Computed values

According to r2SCAN+D3(BJ), the Ti4AlSiN2(11-20) surface in P-6m2 (4.4 Å film) has an E_surf of 2.65 J/m2.

According to DFT-PBEsol, the Ti3Nb2Ru5(110) surface in P2/m (5.6 Å film) has an E_surf of 2.88 J/m2.

At the PET-OMAD-S (machine-learned potential) level, the Sc2PtPdGa4(010) surface in Amm2 (10.6 Å film) shows an E_surf of 1.49 J/m2.

According to MACE-MPA-0 (machine-learned potential), the Zn3S2Te(10-10) surface in P6_3mc (6.8 Å film) has an E_surf of 0.43 J/m2.

At the MACE-MPA-0 (machine-learned potential) level, the (100) surface of MgZrSn in P4/nmm (10.2 Å film) shows an E_surf of 1.04 J/m2.

According to WC, the (11-20) surface of ScSb in P63/mmc (10.2 Å film) (remark: doubtful: it includes the strain energy of another functional's geometry) has an E_surf of 1.20 J/m2.

According to DFT-PBEsol, the Mg2Zn3Ga4(110) surface in Fmmm (8.8 Å film) (remark: doubtful: the cells may differ in a second way, such as a distortion that only some of them made, so their differences needn't come from the stated change) has an E_surf of 0.76 J/m2.

At the DFT-PBEsol level, the BeCdHgS3(11-20) surface in P3m1 (7.8 Å film) shows an E_surf of 0.19 J/m2.

According to DFT-PBEsol, the (110) surface of ZrRuIrAl in F-43m (6.6 Å film) has an E_surf of 2.41 J/m2.

According to r2SCAN+rVV10, the Au6CuSn12(11-20) surface in R-3 (12.1 Å film) has an E_surf of 0.79 J/m2.

According to DFT-PBEsol, the Cs2TeI4(101) surface in I4/mmm (12.9 Å film) has an E_surf of 0.06 J/m2.

According to vdW-DF-cx, the TaWSi(010) surface in Ima2 (6.0 Å film) (remark: doubtful: it includes the strain energy of another functional's geometry) has an E_surf of 3.51 J/m2.

At the HSE12s level, the YHfCu4(101) surface in P4/mmm (9.3 Å film) (remark: doubtful: it includes the strain energy of another functional's geometry) shows an E_surf of 1.78 J/m2.

At the DFT-PBEsol level, the SnSeTe(100) surface in C2/m (11.6 Å film) shows an E_surf of 0.11 J/m2.

According to PET-OMat-S (machine-learned potential), the ScAuZnIn(110) surface in F-43m (11.7 Å film) has an E_surf of 0.79 J/m2.

According to DFT (LDA), the (11-20) surface of InAl3N2As2 in P3m1 (7.3 Å film) (remark: doubtful: it includes the strain energy of another functional's geometry) has an E_surf of 0.56 J/m2.

At the hybrid DFT (HSE06) level, the (110) surface of CdHg2Se2Te in Cmc21 (19.8 Å film) (remark: doubtful: it includes the strain energy of another functional's geometry) shows an E_surf of 0.16 J/m2.

According to PET-MAD-S 1.6 (machine-learned potential), the (110) surface of Cs2NaScH6 in Fm-3m (9.4 Å film) has an E_surf of 0.40 J/m2.

At the DFT-PBEsol level, the La5Ga2(010) surface in Ibam (15.0 Å film) shows an E_surf of 1.00 J/m2.

According to HISS, the V5Mo3(110) surface in P4/mmm (8.5 Å film) (remark: doubtful: it includes the strain energy of another functional's geometry) has an E_surf of 2.92 J/m2.

At the hybrid DFT (HSE06) level, the ZrCu2Ga(10-10) surface in P6_3/mmc (10.8 Å film) (remark: doubtful: it includes the strain energy of another functional's geometry) shows an E_surf of 2.11 J/m2.

At the WC level, the (110) surface of V8Ru in I4/mmm (12.6 Å film) (remark: doubtful: it includes the strain energy of another functional's geometry) shows an E_surf of 3.12 J/m2.

At the DFT (r2SCAN) level, the Pt5Pd3(110) surface in P4/mmm (3.9 Å film) shows an E_surf of 2.01 J/m2.

At the hybrid DFT (HSE06) level, the TlHBr2(100) surface in I4/mcm (14.7 Å film) (remark: doubtful: the reference from which the result counts may be unsound) shows an E_surf of -0.01 J/m2.